Calculated properties

compound; space group; case; theory; remark; result; experiment
Sr₃Ru₄Ga₄(211) surface; I4̄3m; a half layer of Ga termination above 2 Ga and, on the other side, a half layer of Ga termination above SrRuGa; r2SCAN meta-GGA; -; "average surface energy 1.35 J m-2; average isotropic surface stress (positive = tensile) 1.3 N/m"; -
Sr3Sc2O6; I4/mmm; (103) surface, ending in Sr over 2 O; r2SCAN meta-GGA; -; outward shift δz of outer Sr atoms with respect to mid-slab -0.30 Å; -
Na₂MgSi₅O₁₂ clinopyroxene; -; Al_Mg; DD-RSH-CAM; further charges may be stable; "ε(1+/0) − Ev 8.35 eV; Ec − ε(1+/0) 1.09 eV; ε(0/1-) − Ev 8.91 eV; Ec − ε(0/1-) 0.53 eV"; -
bixbyite Y₂O₃; -; Geᵢ migration, net charge +4; HSE06 hybrid DFT; -; Em (3D) 2.15 eV; -
Ca₂CuFeO₃Se; P4/nmm; -; r2SCAN meta-GGA; -; net magnetic moment μ 0.00 Bohr magnetons per atom; -
VTiO₃; C2/c; random-alloy phase; r2SCAN+U; -; mean atomic volume 10.5 Å^3/atom; -
zinc-blende ZnSe; F-43m; Se on Zn's site, in the growth that favours it most; r2SCAN with HSE06 band edges; -; formation energy for EF in the middle of the band gap 1.79 eV; -
Ag₂ZnSnS₄; I4̄2m; Sb_Sn; r2SCAN with HSE06 band edges; -; FWHM at 300 K of the luminescence from hole capture by a centre of charge 0 0.34 eV; -
La₂ZnTiO₆; P2₁/c; Zn_Ti; HSE06 hybrid DFT; further charges may be stable; "ε(1+/0) − Ev 0.44 eV; Ec − ε(1+/0) 4.25 eV; ε(0/1-) − Ev 0.60 eV; Ec − ε(0/1-) 4.09 eV; ε(1-/2-) − Ev 0.73 eV; Ec − ε(1-/2-) 3.95 eV"; -
FeCo₃Ga₂(101̄1) surface; P3̄m1; a half layer of Ga termination above 3 Co; r2SCAN meta-GGA; -; sphere-integrated magnetisation of the outermost iron atoms 2.92 μ_B; -
monoclinic Li₃BN₂; -; Ce_Li, 4e (0.25, 0.52, 0.5); r2SCAN with HSE06 band edges; further charges may be stable; "ε(3+/2+) − Ev 0.63 eV; Ec − ε(3+/2+) 4.07 eV; ε(2+/1+) − Ev 3.17 eV; Ec − ε(2+/1+) 1.53 eV; ε(1+/0) − Ev 3.48 eV; Ec − ε(1+/0) 1.23 eV"; -
moganite (SiO₂); C2/c; (110) slab, Si termination above O, from the bulk band edges; r2SCAN meta-GGA; -; EA 1.66 eV; SiO2 (amorphous): electron affinity = 0.9 eV (298 K)